Si4O5N2 on Si(001), Si dangling bond (backed by three Si, a model of the Pb1 centre) with added NH2 near the interface, 1.1 Å into the Si from interface 2; r²SCAN (remark: one site in one model; the site was built around H, so may be tight; a lower structure may be missing; not checked against measurements); binding energy (positive if bound) relative to a free NH2 radical, charge 0 before and after: 2.95 eV; binding energy (positive if bound) relative to a free NH2 radical (Fermi level at the VBM of Si): 2.95 eV; binding energy (positive if bound) relative to a free NH2 radical (Fermi level at mid-gap of Si): 2.95 eV; binding energy (positive if bound) relative to a free NH2 radical (Fermi level at the CBM of Si): 2.95 eV
a Si dangling bond (backed by two O and one Si) with added NH2 near the interface of SiO2 on Si(110), 1.4 Å into the amorphous SiO2 from interface 1; r²SCAN (remark: one site in one model; the site was built around H, so may be tight; a lower structure may be missing; not checked against measurements); binding energy (positive if bound) relative to a free NH2 radical, charge 0 before and after: 4.41 eV; binding energy (positive if bound) relative to a free NH2 radical (Fermi level at the VBM of Si): 4.12 eV; binding energy (positive if bound) relative to a free NH2 radical (Fermi level at mid-gap of Si): 4.41 eV; binding energy (positive if bound) relative to a free NH2 radical (Fermi level at the CBM of Si): 4.41 eV
Si dangling bond (backed by two Ge and one Si) with added NH2 near the interface of HfO2/SiO2 on Si0.75Ge0.25(001) strained to Si, lower Si0.75Ge0.25 (001) face against SiO2, interface 4, 0.6 Å into Si0.75Ge0.25; HSE06 (remark: one site in one model; the site was built around H, so may be tight; a lower structure may be missing; the passivant also bonds to other atoms; not checked against measurements); binding energy (positive if bound) relative to a free NH2 radical, charge 0 before and after: 3.22 eV; binding energy (positive if bound) relative to a free NH2 radical (Fermi level at the VBM of Si0.75Ge0.25): 3.22 eV; binding energy (positive if bound) relative to a free NH2 radical (Fermi level at mid-gap of Si0.75Ge0.25): 3.22 eV; binding energy (positive if bound) relative to a free NH2 radical (Fermi level at the CBM of Si0.75Ge0.25): 2.79 eV
a Si dangling bond (backed by two Si and one O) with added NH2 near the interface of HfO2 on Si(001), 0.5 Å into the Si from interface 1, the upper (001) face of Si against HfO2; HISS (remark: one site in one model; the site was built around H, so may be tight; a lower structure may be missing; not checked against measurements); binding energy (positive if bound) relative to a free NH2 radical, charge 0 before and after: 4.08 eV; binding energy (positive if bound) relative to a free NH2 radical (Fermi level at the VBM of Si): 3.66 eV; binding energy (positive if bound) relative to a free NH2 radical (Fermi level at mid-gap of Si): 4.08 eV; binding energy (positive if bound) relative to a free NH2 radical (Fermi level at the CBM of Si): 4.04 eV
Si dangling bond (backed by two Si and one O) with added NH2 near the interface of HfO2/SiO2 on Si(001), 0.6 Å deep in Si, interface 1, top SiO2/Si(001) interface; HISS (remark: one site in one model; the site was built around H, so may be tight; a lower structure may be missing; not checked against measurements); binding energy (positive if bound) relative to a free NH2 radical, charge 0 before and after: 4.00 eV; binding energy (positive if bound) relative to a free NH2 radical (Fermi level at the VBM of Si): 3.50 eV; binding energy (positive if bound) relative to a free NH2 radical (Fermi level at mid-gap of Si): 4.00 eV; binding energy (positive if bound) relative to a free NH2 radical (Fermi level at the CBM of Si): 4.00 eV